Calculated properties

## Li6S2Se (I4/mmm), +1.5% biaxial strain in the (001) plane
r²SCAN results
lowest Γ-point phonon frequency excluding acoustic modes (imaginary reported as negative): 119.9 1/cm
average electronic part of the relative permittivity: 3.743
n∞ (orientational average): 1.935
optical birefringence (extraordinary minus ordinary): -0.005